Calculated properties

Calculations on Pb2HfTiO6 (Pmm2) (-0.5% biaxial strain in the (001) plane) with DFT-PBEsol yield a computed band gap of 2.31 eV.

With RPBE, we obtain for CrTiN2 (P3m1, no. 156) a net moment of 0.57 μB/atom.